Calculated properties

We ran r2SCAN on monoclinic KSrPaZrO₆ in P2₁ and found that its E_form is -3.46 eV atom⁻¹. We ran r2SCAN on tetragonal MgCr₂Pd₅Pt₄ in P4/mmm and found that its E_form is -0.34 eV atom⁻¹. When BeNiF6 in Pbca is calculated with r2SCAN+rVV10, the E_form is -2.30 eV atom⁻¹. We ran r2SCAN+rVV10 on cubic RuPtAs in Fm3̄m and found that its E_form is -0.20 eV atom⁻¹. When orthorhombic ZnAlBO₄ in Pnma is calculated with HSE06, the E_form is -2.48 eV atom⁻¹. When rhombohedral LiAlNb₂Se₄Cl₃ in R3 is calculated with optB86b-vdW, the E_form is -1.23 eV atom⁻¹. When Ca3CdO4 in Pm-3m is calculated with HSE06, the E_form is -2.52 eV atom⁻¹. When Sc3AsTe in Pnma is calculated with r2SCAN, the E_form is -1.22 eV atom⁻¹. We ran r2SCAN on monoclinic Fe₂AlB₂ in P2/m and found that its E_form is -0.31 eV atom⁻¹. We ran r2SCAN on monoclinic Ag₅Fe₄Ga₃Se₁₂ in C2 and found that its E_form is -0.41 eV atom⁻¹. When monoclinic Cs₂TeSe₄ in C2 is calculated with r2SCAN+rVV10, the E_form is -0.66 eV atom⁻¹. We ran r2SCAN on hexagonal WMo₂C₃ in P6̄2m and found that its E_form is -0.16 eV atom⁻¹.